Calculated properties

| Compound | System | Functional | Remark | Result |
|---|---|---|---|---|
| the reaction SiBr* + H* → HBr* + Si* on Si-terminated C54-TiSi2(111) | - | optB88-vdW//rev-vdW-DF2 | not checked against measurements; the surface itself rearranges | reaction energy for separately adsorbed reactants and products 1.06 eV |
| H-covered Si(100)-(2×1) at 1 ML (one H per dimer atom) | reaction Si-H* + B2H6 → Si-B2H5* + H2 (ligand exchange on a hydrogen-ended surface), slab model with a 1.18 nm² lateral cell | RPBE//r2SCAN+rVV10 | not checked against measurements; other bonds change too | reaction energy with both reactants and products at infinite separation 0.34 eV; E(adsorbed products) − E(separated reactants), before desorption 0.36 eV; desorption energy of the gaseous product -0.02 eV |
| reaction N2* → 2 N* on Al-terminated Al3Ta(110) | - | RPBE//rev-vdW-DF2 | not checked against measurements | reaction energy for separately adsorbed reactants and products -1.49 eV |
| loss of one Cl atom from adsorbed SiHCl3 to the surface, forming SiHCl2* and Cl*, on Si-terminated MoSi2(112) in the tetragonal phase | - | r2SCAN+rVV10//rev-vdW-DF2 | not checked against measurements | reaction energy for separately adsorbed reactants and products -1.40 eV |
| α-cristobalite SiO2(101) surface with a single-silanol density of 4.9 nm⁻² | reaction O-H* + MoOCl4 → O-MoCl4(OH)*, 1.63 nm² of surface per supercell | rev-vdW-DF2//r2SCAN+rVV10 | not checked against measurements | ΔE, separated reactants → adsorbed products -0.30 eV |
| the reaction CHCHC* → CCHC* + H* on Al-terminated Al3Ti(110) | - | optB88-vdW//rev-vdW-DF2 | not checked against measurements | reaction energy for separately adsorbed reactants and products 0.20 eV |
| COH* → CO* + H* on the Si-terminated NbSi2(10-12) surface | - | r2SCAN+rVV10//rev-vdW-DF2 | not checked against measurements | reaction energy for separately adsorbed reactants and products -0.94 eV |
| H-terminated Si(001)-(2×1) with a nearby top-layer Ge atom (one atom, nearest equivalent site not bonded to the reaction site) | reaction H* + H* → H2(g) (recombinative desorption) at the two atoms of one dimer (Si-H and Si-H), slab model with a 2.36 nm² lateral cell | rev-vdW-DF2//r2SCAN+rVV10 | not checked against measurements | reaction energy with products at infinite separation 1.96 eV; reaction energy to the adsorbed products, before desorption 1.90 eV; desorption energy of the gaseous product 0.06 eV |
| the reaction Co(CH2CHCH2)(CO)2* → Co(CH2CHCH2)(CO)* + CO* on Co(0001) | - | rev-vdW-DF2 | this method puts whole depositions too far uphill | reaction energy for separately adsorbed reactants and products 0.00 eV |
| clean ruthenium (0001) surface | reaction Co(C5H5)(CO)* → Co(C5H5)* + CO* (further dissociation; following CoCp(CO)2 → Co(C5H5)(CO)* + CO*; the grafted Co is bonded to three Ru of the surface), slab model with a 1.01 nm² lateral cell | rev-vdW-DF2//r2SCAN+rVV10 | not checked against measurements; a structure isn't fully relaxed | ΔEr to the product at the lowest-energy site found 0.03 eV |
| monoclinic ZrO2(-111), hydroxylated (4.5 bridging OH per nm²) | reaction [C6H5N]H* + MoO2Cl2 → [C6H5N]MoO2Cl* + HCl at a full inhibitor layer of aniline (bound by aniline + OH* → C6H6N* + H2O; 2.3 per nm²), less one molecule per cell,, 1.33 nm² of surface per supercell | rev-vdW-DF2//r2SCAN+rVV10 | not checked against measurements | reaction energy to the fully separated products, referenced to the separated reactants -1.47 eV |
| the reaction BHOC(CH3)(CHC(CH3)(O))* → BOC(CH3)(CHC(CH3)(O))* + H* on Cu(111) | - | r2SCAN+rVV10//rev-vdW-DF2 | not checked against measurements | reaction energy for separately adsorbed reactants and products -0.01 eV |
| a-HfO2 with an OH site density of 6.7 sites/nm² | reaction [I]* + HfCl4 → Cl* + [I]HfCl3 at a full inhibitor layer of iodoethane (bound by EtI → C2H5* + I*; 1.7 per nm²), 1.19 nm² of surface per supercell | ωB97M-V//r2SCAN+rVV10 | not checked against measurements; one patch of a glass that a learned potential made | reaction energy to the fully separated products, referenced to the separated reactants 1.39 eV |
| *HCOOH → *CHOH + *O on CO*-precovered Rh(111), 6.0 CO* nm⁻² | slab area 1.01 × 10⁻¹⁴ cm² per cell | rev-vdW-DF2 | not checked against measurements | reaction energy for separately adsorbed reactants and products 0.57 eV |
| elementary step cyclo[CCCCHCH(O)CH]* + O* -> cyclo[CCCCCH(O)CH]* + OH* on the Mo(110) surface | - | rev-vdW-DF2 | not checked against measurements | reaction energy for separately adsorbed reactants and products 0.94 eV |
| reaction of adsorbed Al(CH3)3 with adsorbed TiI4 to give adsorbed Al(CH3)3I and adsorbed TiI3 on Al-terminated γ-TiAl(110) | - | r2SCAN+rVV10//rev-vdW-DF2 | this method puts whole depositions too far uphill; the energy of spin polarization is rev-vdW-DF2's; an adsorbed state has a lower form, perhaps behind a barrier; the slab's lower magnetic state isn't used | reaction energy for separately adsorbed reactants and products -1.13 eV |
| surface reaction CH3CH(a) → CH3(a) + CH(a) on Si-terminated MnP-structured RhSi(011) (axes b < a < c) | - | RPBE//rev-vdW-DF2 | not checked against measurements | reaction energy for separately adsorbed reactants and products 0.30 eV |
| splitting of surface-bound SiI2OC(CH3)(CHC(CH3)(O)) into acac* and SiI2* on the Ni/Si-terminated (111) facet of NiSi | acac: acetylacetonate | r2SCAN+rVV10//rev-vdW-DF2 | not checked against measurements; the surface itself rearranges; a bond is so stretched that an adsorbate may be little more than its pieces | reaction energy for separately adsorbed reactants and products -0.53 eV |
| the reaction Ta(NH3)Br* → TaBr* + NH3* on N-terminated ε-TaN(10-11) | - | rev-vdW-DF2 | this method puts whole depositions too far uphill | reaction energy for separately adsorbed reactants and products -0.38 eV |
| clean (110) surface of tungsten | reaction C4H12NSi* + H2O → C4H13NSi + OH* at a full inhibitor layer of bis(dimethylamino)dimethylsilane (bound by SiMe2(NMe2)2 → SiC4H12N* + C2H6N*; 1.3 per nm²), 1.48 nm² of surface per supercell | rev-vdW-DF2//r2SCAN+rVV10 | r2SCAN+rVV10 missed its lab check on layers' densities and losses | reaction energy to the fully separated products, referenced to the separated reactants 1.13 eV; reaction energy from the separated reactants to the separated products, with the surface annealed 0.99 eV |
| H-covered Al0.25Ga0.75N(0001) with a 2×2 N-adatom reconstruction | reaction Mg(C5H5)2(g) + H* → MgC5H5* + C5H6(g) (exchange with a surface group; the molecule's C atom bonds to the surface group's H atom, and the rest of the molecule stays on the surface) at a surface N adatom, slab model with a 1.04 nm² lateral cell | rev-vdW-DF2//r2SCAN+rVV10 | not checked against measurements; one random arrangement of the alloy | reaction energy with both reactants and products at infinite separation 0.55 eV; E(adsorbed products) − E(separated reactants), before desorption 0.01 eV; desorption energy of the gaseous product 0.54 eV |
| Al(111) with 0.9×10¹⁴ H/cm² on its terrace | etch step *AlH + *H → AlH2(g) (the Al is an adatom, and takes H from the terrace), periodic surface cell, 1.10 nm² in area | r2SCAN+rVV10 | not checked against measurements; the initial surface has a lower form | reaction energy to the adsorbed products, before desorption -0.63 eV |
| the reaction ring-C5* → CCCCC* on Ir(111) | ring-C5: a ring of bare carbon atoms | RPBE//rev-vdW-DF2 | not checked against measurements | reaction energy for separately adsorbed reactants and products -1.44 eV |
| the reaction AlH2Cl* → AlHCl* + H* on Al-terminated θ-CuAl2(001) | - | rev-vdW-DF2 | this method puts whole depositions too far uphill | reaction energy for separately adsorbed reactants and products 0.16 eV |
| elementary step SiCl2CH2CHCH2* → CH2CHCH2* + SiCl2* on Si-terminated PtSi(011) (b < a < c setting) | - | r2SCAN+rVV10//rev-vdW-DF2 | not checked against measurements | reaction energy for separately adsorbed reactants and products 0.31 eV |
| decomposition of surface-bound CHC to surface-bound C2 and hydrogen adatom on Pt(111) | - | RPBE//rev-vdW-DF2 | not checked against measurements | reaction energy for separately adsorbed reactants and products 0.92 eV |
| loss of one I atom from adsorbed Ti(NH3)I3 to the N/Ti-terminated TiN(100) surface, leaving Ti(NH3)I2* and I* | - | rev-vdW-DF2 | this method puts whole depositions too far uphill | reaction energy for separately adsorbed reactants and products 0.62 eV |
| reaction Al(C2H5)(EtCp)* → Al(C2H5)* + (EtCp)* on Al/Ir-terminated IrAl(110) | - | rev-vdW-DF2 | this method puts whole depositions too far uphill | reaction energy for separately adsorbed reactants and products -0.02 eV |
| the reaction CH3CHCH2* → CH3CHCH* + H* on Co/Si-terminated CoSi2(110) | - | rev-vdW-DF2 | not checked against measurements | reaction energy for separately adsorbed reactants and products 0.18 eV |
| hydroxylated anatase TiO2(001) bearing 4.7 terminal OH groups per nm² | etch step *Ti + *OH + HF(g) + NH3(g) → *Ti-F + H2O(g) + NH3(g) (HF turning OH into H2O, with NH3 as the proton's relay), periodic surface cell, 1.28 nm² in area | r2SCAN+rVV10 | not checked against measurements; the product is barely a minimum | energy of the adsorbed products relative to the separated reactants, before desorption -1.71 eV; desorption energy (E_des) of both product molecules 1.32 eV |
| amorphous phase of Al2O3 | reaction Al-O + HCl → Al-Cl + H-O of one molecule with one Al-O bond, attack at the Al of one AlO4 unit, 1.79 Å bond taken as typical, leaving O shared by 3 Al at 125° and 134° to this bond | rev-vdW-DF2 on r2SCAN+rVV10 geometries | the same calculation in r2SCAN+rVV10 missed its lab check on reaction energies; a learned potential made the glass; other bonds change too; the search is unsure in glasses with a metal; the molecule falls apart with no barrier | energy of reaction from the separated gas molecule and glass, negative when energetically favored 2.37 eV |
| non-crystalline Si3N4 with 4.3 surface NH2 and 4.3 surface NH per square nanometer | reaction N-H* + Ru(EtCp)2 → N-Ru(EtCp)* + EtCpH (Ru(EtCp)2 = bis(ethylcyclopentadienyl)ruthenium) at a full inhibitor layer of methanesulfonic acid (bound by MeSO3H + NH2* → CH3SO3* + NH3; 3.4 per nm²), less one molecule per cell,, 1.16 nm² of surface per supercell | r2SCAN+rVV10 | not checked against measurements; its edge-sharing tetrahedra may be unusually reactive; one patch of a glass that a learned potential made; the separated products may be too high; the slab has a lower form | reaction energy to the fully separated products, referenced to the separated reactants 2.38 eV |